According to DFT (r2SCAN), TbSF (P4/nmm) has an ab-plane effective electron mass of 0.30 m_0 and an electron effective mass along c of 0.92 m_0.